Computed values

[ωB97M-V//ωB97X-D3(BJ)] intermediate minimum on the potential energy surface for the gas-phase ligand exchange Zr(C2H5)Cl3 + Zn(C2H5)2 → Zr(C2H5)2Cl2 + Zn(C2H5)Cl, off-path singlet with both the original and the newly formed bonds (remark: not checked against measurements): enthalpy at 298 K relative to the separated reactants = -47.2 kJ/mol
[PW6B95-D3(BJ)//ωB97X-D3(BJ)] reactant-side complex (gas-phase ligand exchange, Nb(CH3)2F3 + Al(CH3)3 → Nb(CH3)3F2 + Al(CH3)2F), spin multiplicity 1 (remark: not checked against measurements): enthalpy at 298 K relative to the separated reactants = -40.0 kJ/mol
[PBE0-D3(BJ)//ωB97X-D3(BJ)] reactant complex of the gas-phase oxidative addition Rh(EtCp) + HBr → RhH(EtCp)Br, triplet state (remark: not checked against measurements): enthalpy at 298 K relative to the separated reactants = -64.6 kJ/mol
[PBE0-D3(BJ)//ωB97X-D3(BJ)] the reactant complex of the gas-phase oxidative addition Rh(C2H4)(acac) + HBr → RhH(C2H4)(acac)Br, singlet; acac: acetylacetonate (remark: not checked against measurements): enthalpy at 298 K relative to the separated reactants = -75.0 kJ/mol
[PW6B95-D3(BJ)//ωB97X-D3(BJ)] intermediate minimum on the potential energy surface for the gas-phase ligand exchange GaF3 + SnCl4 → GaClF2 + SnCl3F, singlet state, old and new bonds both present (remark: not checked against measurements): enthalpy at 298 K relative to the separated reactants = -72.6 kJ/mol
[r²SCAN-D4//ωB97X-D3(BJ)] encounter complex in the gas-phase protolytic reaction of Ga(CH3)3 with CH3SH yielding Ga(CH3S)(CH3)2 and CH4, spin multiplicity 1 (remark: not checked against measurements): enthalpy at 298 K relative to the separated reactants = -47.7 kJ/mol
[PBE0-D3(BJ)//ωB97X-D3(BJ)] reactant complex of the gas-phase ligand exchange TiHCpCl2 + AlH3 → TiH2CpCl + AlH2Cl, spin multiplicity 1 (remark: not checked against measurements): enthalpy at 298 K relative to the separated reactants = -122.0 kJ/mol
[r²SCAN-D4//ωB97X-D3(BJ)] the reactant complex of the gas-phase protolysis Ir(acac)(CO)2 + CH3CH(CH3)OH → Ir(CH3CH(CH3)O)(CO)2 + Hacac, singlet; Hacac: acetylacetone (enol), acac: acetylacetonate (remark: not checked against measurements): enthalpy at 298 K relative to the separated reactants = -23.8 kJ/mol
[PBE0-D3(BJ)//ωB97X-D3(BJ)] reactant complex of the gas-phase abstraction Pt(CH3)2(cod) + Br → Pt(cyclo[CH2CH2CHCHCH2CHCHCH])(CH3)2 + HBr, doublet; cod: 1,5-cyclooctadiene (remark: not checked against measurements): enthalpy at 298 K relative to the separated reactants = -106.5 kJ/mol
[PBE0-D3(BJ)//ωB97X-D3(BJ)] reactant-side complex (gas-phase ligand exchange, CoCl2 + SiH(CH3)3 → CoHCl + SiCl(CH3)3), spin-3/2 state (remark: not checked against measurements): enthalpy at 298 K relative to the separated reactants = -60.9 kJ/mol
[ωB97M-V//ωB97X-D3(BJ)] reactant complex of the gas-phase ligand exchange Sc(Me-amd)Cp2 + AlH3 → ScH(Me-amd)Cp + AlH2Cp, singlet; Me-amd: N,N'-dimethylacetamidinate (remark: not checked against measurements): enthalpy at 298 K relative to the separated reactants = -152.3 kJ/mol
[r²SCAN-D4//ωB97X-D3(BJ)] exit-channel complex of the gas-phase reaction Ni(acac)2 + SiH2I2 → Ni(acac)I + SiH2IOC(CH3)(CHC(CH3)(O)), triplet; acac: acetylacetonate (remark: not checked against measurements; a ground state's spin is unsure): enthalpy at 298 K relative to the separated reactants = -90.8 kJ/mol
[PW6B95-D3(BJ)//ωB97X-D3(BJ)] intermediate (IM) formed from B(CH3)3 and GeH2 en route to the insertion product CH3B(CH3)GeH2CH3 in the gas phase, singlet state, old and new bonds both present (remark: not checked against measurements): enthalpy at 298 K relative to the separated reactants = -57.8 kJ/mol
[ωB97M-V//ωB97X-D3(BJ)] reactant complex of the gas-phase abstraction by OH from Hf(N(CH3)2)4, giving Hf(CH3NCH2)(N(CH3)2)3 and H2O, doublet state (remark: not checked against measurements): enthalpy at 298 K relative to the separated reactants = -240.4 kJ/mol
[PW6B95-D3(BJ)//ωB97X-D3(BJ)] post-reaction complex for the gas-phase ligand metathesis Ir(CH3)3F3 + Al(CH3)3 → Ir(CH3)4F2 + Al(CH3)2F, doublet state (remark: not checked against measurements; strong spin-orbit coupling is left out): enthalpy at 298 K relative to the separated reactants = -307.1 kJ/mol
[PBE0-D3(BJ)//ωB97X-D3(BJ)] reactant complex of the gas-phase protolysis TaHCp2(OH)2 + H2O → TaCp2(OH)3 + H2, spin multiplicity 1 (remark: not checked against measurements): enthalpy at 298 K relative to the separated reactants = -32.5 kJ/mol
[PW6B95-D3(BJ)//ωB97X-D3(BJ)] the reactant complex of the gas-phase protolysis ScCl3 + CH3CH2OH → Sc(CH3CH2O)Cl2 + HCl, singlet (remark: not checked against measurements): enthalpy at 298 K relative to the separated reactants = -140.9 kJ/mol
[PBE0-D3(BJ)//ωB97X-D3(BJ)] encounter complex in the gas-phase protolytic reaction of Hf(OH)3Cl with H2O yielding Hf(OH)4 and HCl, spin multiplicity 1 (remark: not checked against measurements): enthalpy at 298 K relative to the separated reactants = -53.7 kJ/mol
[PBE0-D3(BJ)//ωB97X-D3(BJ)] the product complex of the gas-phase ligand exchange RuCl4 + AlH(CH3)2 → RuHCl3 + Al(CH3)2Cl, singlet (remark: not checked against measurements; a ground state's spin is unsure; spin-contaminated): enthalpy at 298 K relative to the separated reactants = -262.1 kJ/mol
[ωB97M-V//ωB97X-D3(BJ)] reactant complex of the gas-phase abstraction Cu(P(CH3)3)Cp + H → Cu(P(CH2)(CH3)2)Cp + H2, doublet state (remark: not checked against measurements): enthalpy at 298 K relative to the separated reactants = -91.7 kJ/mol
[r²SCAN-D4//ωB97X-D3(BJ)] post-reaction complex of the gas-phase protolysis Ir(CH3O)F5 + CH3OH → Ir(CH3O)2F4 + HF, spin-3/2 state (remark: not checked against measurements; strong spin-orbit coupling is left out): enthalpy at 298 K relative to the separated reactants = -73.2 kJ/mol
[r²SCAN-D4//ωB97X-D3(BJ)] the reactant complex of the gas-phase abstraction Al(CH3CH(CH3)O)(CH3)2 + F → Al(CH3C(CH3)O)(CH3)2 + HF, doublet (remark: not checked against measurements): enthalpy at 298 K relative to the separated reactants = -368.0 kJ/mol
[ωB97M-V//ωB97X-D3(BJ)] reactant complex of the gas-phase ligand exchange SiH2Cl2 + Si(CH3)3(N(CH3)2) → SiHCl2N(CH3)2 + SiH(CH3)3, spin multiplicity 1 (remark: not checked against measurements): enthalpy at 298 K relative to the separated reactants = -23.2 kJ/mol
[PW6B95-D3(BJ)//ωB97X-D3(BJ)] encounter complex in the gas-phase protolytic reaction of Si(OCH3)4 with HCOOH yielding Si(OCH3)3(OCHO) and CH3OH, spin multiplicity 1 (remark: not checked against measurements): enthalpy at 298 K relative to the separated reactants = -32.7 kJ/mol
[ωB97M-V//ωB97X-D3(BJ)] reactant complex of the gas-phase oxidative addition Ir(hfac)(CO) + H2O → IrH(hfac)(OH)(CO), singlet; hfac: hexafluoroacetylacetonate (remark: not checked against measurements): enthalpy at 298 K relative to the separated reactants = -138.4 kJ/mol
[r²SCAN-D4//ωB97X-D3(BJ)] product complex of the gas-phase silylation NiCp(NO) + SiH4 → Ni(SiH3)(NO) + CpH, spin multiplicity 1 (remark: not checked against measurements; spin-contaminated): enthalpy at 298 K relative to the separated reactants = 44.0 kJ/mol
[PW6B95-D3(BJ)//ωB97X-D3(BJ)] the reactant complex of the gas-phase abstraction PtCl2(CO)2 + GeH3 → PtCl(CO)2 + GeH3Cl, doublet (remark: not checked against measurements; strong spin-orbit coupling is left out): enthalpy at 298 K relative to the separated reactants = -41.2 kJ/mol
[PBE0-D3(BJ)//ωB97X-D3(BJ)] reactant complex of the gas-phase abstraction Cu(iPr-amd) + NH2 → Cu(CH3CH(CH3)NC(CH2)NCH(CH3)CH3) + NH3, doublet; iPr-amd: N,N'-diisopropylacetamidinate (remark: not checked against measurements): enthalpy at 298 K relative to the separated reactants = -243.7 kJ/mol
[ωB97M-V//ωB97X-D3(BJ)] encounter complex in the gas-phase protolytic reaction of Mo(OH)2Cl3 with H2O yielding Mo(OH)3Cl2 and HCl, doublet state (remark: not checked against measurements): enthalpy at 298 K relative to the separated reactants = -61.8 kJ/mol
[ωB97M-V//ωB97X-D3(BJ)] product complex of the gas-phase silylation Ir(acac)3 + SiH4 → Ir(SiH3)(acac)2 + Hacac, singlet; Hacac: acetylacetone (enol), acac: acetylacetonate (remark: not checked against measurements): enthalpy at 298 K relative to the separated reactants = -17.0 kJ/mol
[r²SCAN-D4//ωB97X-D3(BJ)] the product complex of the gas-phase ligand exchange Hf(N(CH3)2)4 + SiH2I2 → Hf(N(CH3)2)3I + SiH2IN(CH3)2, singlet (remark: not checked against measurements): enthalpy at 298 K relative to the separated reactants = -133.6 kJ/mol
[r²SCAN-D4//ωB97X-D3(BJ)] reactant-side complex (gas-phase ligand exchange, Zr(C2H5)F3 + Zn(C2H5)2 → Zr(C2H5)2F2 + Zn(C2H5)F), spin multiplicity 1 (remark: not checked against measurements): enthalpy at 298 K relative to the separated reactants = -23.1 kJ/mol